When C on O's site next to Hf on Zr's site in monoclinic ZrO2 (space group P21/c) is calculated with HSE06 (remark: C_O–Hf_Zr(+6) may not be converged; shallow levels aren't counted), the highest stable charge is 6 e.